compound	space group	method	density of states within about 0.2 eV of the Fermi level [states/eV per atom]	mean Fermi velocity [10⁵ m/s]	shear modulus (Hill average) [GPa]	Young's modulus (Hill average) [GPa]	elastic constant C11 [GPa]	elastic constant C12 [GPa]
TiNbC2	P4/mmm	DFT (PBE)	0.326	6.178	207.7	499.1	542.7	176.0